At the N12 level, the Y-In-Ga compound YIn2Ga2 (space group #139) shows a theoretical band gap of 0.00 eV. At the SG4 level, Cu2TlBSe4 (space group #82) shows an energy of formation of -0.11 eV per atom. According to DFT (PBEsol), Cs2ZnCl2F3 (space group #65) has a transverse speed of sound in a polycrystal of 1.848 km/s and an elastic Debye temperature of 218.7 K. At the r²SCAN+rVV10 level, Al3PAsSb (space group #21) shows a hole mass (harmonic mean over directions) of 0.269 m_e. According to rVV10, TiZrSSe3 (space group #1) has a volume of 23.6 Å³ per atom. At the DFT-LDA level, LuSbI6 (space group #5) shows a theoretical band gap of 2.32 eV. According to HSE06 hybrid DFT, NaInAs2O7 (space group #5) has a theoretical band gap of 4.57 eV. At the r2SCAN meta-GGA level, SrLaKSSe2 (space group Cmcm) shows a volume of 61.2 Å³ per atom. According to PET-OMat-S (machine-learned potential), the Ta-Co-Rh compound TaCoRh (space group #12) (-1.5% biaxial strain in (001), no Poisson relaxation) has an energy relative to the unstrained cell of 11.38 meV/atom and a mean in-plane stress, positive in tension of -8.907 GPa. At the PET-OMat-S (machine-learned potential) level, the Sr-Sc-Ir compound SrScIr4 (space group #216) shows a lowest optical phonon at the zone centre (negative if imaginary) of 56.10 cm⁻¹. At the HSE06 hybrid DFT level, WV3C4 (space group Amm2) (on the lattice of WSi3C4) shows a density of states within about 0.2 eV of the Fermi level of 0.480 states/eV per atom. At the SevenNet-0 (machine-learned potential) level, CuPt-type InAlP2 (at a pressure of 1 GPa) shows a volume of 23.2 Å³ per atom. At the r2SCAN meta-GGA level, the Ta-Nb-V compound Ta4NbV2 (space group #65) shows a volume of 16.9 Å³ per atom. At the PET-OMat-S (machine-learned potential) level, LuNi4Al (space group F-43m) shows a bulk modulus of 149 GPa. According to HSE06 hybrid DFT, the hafnium zirconium vanadium nitride Hf2ZrVN4 (space group #47) has a largest spin moment on one atom of 2.248 μB. According to AM05, the cesium potassium cobalt selenide Cs2KCo3Se6 (space group #12) (+2.4% biaxial strain in (100), no Poisson relaxation) has a theoretical smallest direct gap of 0.514 eV. According to DFT (PBEsol), K3Sc3Se2STe3 (space group #8) has a volume of 27.6 Å³ per atom. At the r2SCAN meta-GGA level, the hafnium tantalum phosphide Hf3TaP4 (space group #156) (remark: without LO-TO splitting) shows a top optical phonon of 408 cm⁻¹. According to DFT (PBEsol), the barium calcium cadmium telluride BaCa3CdTe5 (space group #8) has a hole mass (harmonic mean over directions) of 0.344 m_e. According to r2SCAN meta-GGA, Ca2Mg4SSe5 (space group P-1) has a mean distance from Ca to its 6 nearest neighbours of 2.871 Å. At the AM05 level, the Cu-Au-In compound CuAu2In4 (space group #166) (remark: doubtful: it includes the strain energy of another functional's geometry) shows an energy of formation of -0.14 eV per atom. According to TPSS, the sodium rubidium tantalum sulfide NaRbTa2S4 (space group #164) has a theoretical band gap of 0.77 eV. According to r²SCAN+rVV10, ZnBeSi2As4 (space group #82) (remark: doubtful) has a mean electron mass of 0.31 electron masses. At the MACE-MPA-0 (machine-learned potential) level, the scandium sulfide Sc2S (space group #129) shows a lowest optical phonon at the zone centre (negative if imaginary) of 94.52 cm⁻¹.